First-principles data

Within r²SCAN+rVV10, La<sub>6</sub>SbSe<sub>5</sub> (space group C2/m) is found to have a plasma energy ħω_p of 4.01 eV, a v<sub>F</sub>,rms of 5.74 ×10⁵ m/s, an electrical resistivity times electron MFP of 18.3 ×10⁻¹⁶ Ω m², a smallest intraband plasma frequency of 3.81 eV, a maximum plasma frequency of 4.12 eV and a product of resistivity and electron mean free path along the most favourable axis of 17.6 ×10⁻¹⁶ Ω m².

VGaAl (space group I4/mmm) was studied in r²SCAN, where its principal EFG component V<sub>zz</sub> at the V site equals 1.79 ×10²¹ V/m², its η<sub>Q</sub>(V) equals 0.30, its absolute value of eQV_zz/h at the vanadium nucleus equals 2.25 MHz, its highest NQR transition frequency for V equals 0.478 MHz, its principal EFG component V<sub>zz</sub> at the Ga site equals -5.32 ×10²¹ V/m² and its η<sub>Q</sub>(Ga) equals 0.00.

Within r²SCAN+U, Co2PaReO8 (space group Cmmm) is found to have an effective hole mass along the crystallographic c axis of 2.5 m₀, an effective hole mass parallel to a of 2.7 m₀ and a hole effective mass along the b axis of 9.0 m₀.

Sn3SbTe2 (space group I4mm) was studied in r²SCAN+rVV10, where its ε″ (interband, 0.5 eV) equals 61, its ε″ (interband, 0.75 eV) equals 46, its ε″ (interband, 1 eV) equals 48, its ε″ (interband, 1.25 eV) equals 60, its ε″ (interband, 1.5 eV) equals 67 and its ε″ (interband, 2 eV) equals 30.